Computed values

r2SCAN+rVV10 predicts that a (100) slab of PtPb2 intermetallic (I4/mcm) has a surface energy γ of 0.6 J/m^2.